First-principles data

r2SCAN gives Cl6Na3Rh (P-31c, no. 163) an rms displacement of Na along c at 298 K of 0.173 Å, a 298 K rms displacement ⟨u_⊥c²⟩^(1/2) of sodium atoms of 0.160 Å, an rms displacement of Rh along c at 298 K of 0.129 Å, a 298 K rms displacement ⟨u_⊥c²⟩^(1/2) of rhodium atoms of 0.118 Å, an rms displacement of Cl along c at 298 K of 0.160 Å and a 298 K rms displacement ⟨u_⊥c²⟩^(1/2) of chlorine atoms of 0.158 Å.

r²SCAN + spin-orbit coupling gives electrons in K2Mg5Sn3 (I4/mmm, no. 139) (remark: The undoped crystal's own electrons and holes change the coefficient by 10 μV/K or more up to 10²⁰ per cm³ at 300 K, up to 10²¹ at 600 K and up to 10²¹ at 900 K, and the second set's often at heavier doping and lower temperature too. Those values, of which some even have their sign reversed, hang on the overlap, and on giving electrons and holes the same relaxation time. r2SCAN can close a real gap. HSE06 gives these bands no gap) a Seebeck coefficient at 600 K and a carrier concentration of 1e+18 cm⁻³ of -29 μV/K, a Seebeck coefficient at 600 K and a carrier concentration of 1e+19 cm⁻³ of -30 μV/K, a Seebeck coefficient at 600 K and a carrier concentration of 1e+20 cm⁻³ of -39 μV/K and a Seebeck coefficient at 600 K and a carrier concentration of 1e+21 cm⁻³ of -74 μV/K.

r2SCAN gives Cu2Pd5Ta (I4/mmm, no. 139) a percent expansion of the a axis for 1% volume expansion of 0.29 and a percent c-axis strain at 1% volumetric strain of 0.43.

r2SCAN predicts that tungsten bronze Ba2NaNb5O15 (P4bm, no. 100) (remark: has imaginary modes) has a frequency of the most unstable phonon mode of -79 cm-1 and a maximum phonon frequency of 937 cm-1.

HSE06 + spin-orbit coupling gives As2S6SnTl2 (P-3, no. 147) an intrinsic S at T = 900 K (DOS scattering model) of -884 μV/K.

r2SCAN predicts that Mg2Sn2As3P (C2) has a Kurtz–Perry effective second-harmonic generation coefficient dKP of 76.1 pm/V, a maximum second-order NLO coefficient d for co-polarized fundamental and SH waves of 107 pm/V and a Miller coefficient of 0.137 pm/V.

r2SCAN predicts that Gd3AuO6 (P-1) has a 1D u_rms(Gd) at 0 K of 0.033 Å, a 1D u_rms(Au) at 0 K of 0.028 Å and a 1D u_rms(O) at 0 K of 0.056 Å.

HSE06 + spin-orbit coupling predicts that holes in AlAsGaP (R3m, no. 160) has a peak relaxation-time-normalized power factor at 300 K with S at least 100 μV K⁻¹ in absolute value of 9.2 ×10¹⁰ W/(m K² s) and a peak relaxation-time-normalized power factor at 600 K with S at least 100 μV K⁻¹ in absolute value of 37 ×10¹⁰ W/(m K² s).

r²SCAN + spin-orbit coupling gives holes in α-BLi3O3 a peak thermoelectric power factor per relaxation time at 300 K of 9.3 ×10¹⁰ W/(m K² s), a peak thermoelectric power factor per relaxation time at 600 K of 13 ×10¹⁰ W/(m K² s) and a peak thermoelectric power factor per relaxation time at 900 K of 13 ×10¹⁰ W/(m K² s).

r2SCAN predicts that rorisite (CaClF) (P4/nmm, no. 129) (600 K) has a lattice thermal conductivity along the a axis of 2.2 W/(m K), a κL,b of 2.2 W/(m K) and a lattice thermal conductivity along the c axis of 1.1 W/(m K).

r2SCAN predicts that Ag2GeS3 (Imm2, no. 44) (remark: without LO-TO splitting) has a maximum zone-center phonon frequency (no LO-TO splitting) of 418 cm-1.

r²SCAN+U gives BaF6Ni2 (P-31m, no. 162) a maximum phonon frequency of 486 cm-1 and a maximum longitudinal phonon frequency at the Gamma point of 486 cm-1.

r²SCAN + spin-orbit coupling predicts that electrons in simmonsite (AlF6LiNa2) has a peak thermoelectric power factor per relaxation time at 300 K of 3.2 ×10¹⁰ W/(m K² s), a peak thermoelectric power factor per relaxation time at 600 K of 9.0 ×10¹⁰ W/(m K² s) and a peak thermoelectric power factor per relaxation time at 900 K of 16 ×10¹⁰ W/(m K² s).

r2SCAN gives CuRhS4Si (Imma, no. 74) (600 K) a phonon thermal conductivity (κph) of 6.5 W/(m K), a κL (isotopically pure) of 6.5 W/(m K), a phonon thermal conductivity for a grain size of 100 nm of 3.9 W/(m K), a phonon thermal diffusivity of 2.7 mm²/s, a volumetric specific heat at constant volume of 2.41 MJ/(m³ K) and an anharmonic phonon line width in % of frequency (heat-capacity-weighted average) of 2.4.

HSE06 + spin-orbit coupling gives C2H6Ag2N12 (C2/c, no. 15) (remark: The electrons are so heavy that they may hop rather than move in bands, which the calculation assumes) an equilibrium electron-hole pair density of the undoped crystal at 900 K of 1.7e+16 per cm³.

r2SCAN gives Ge3NiY (Cmmm, no. 65) a slope of ω(P) for the highest-energy phonon of 4.8 cm-1/GPa, a γi of the highest-frequency mode of 1.64, a minimum of −∂ln ωi/∂ln V over modes with ωi ≥ 50 cm-1 of 0.9 and an incompressibility of 105 GPa.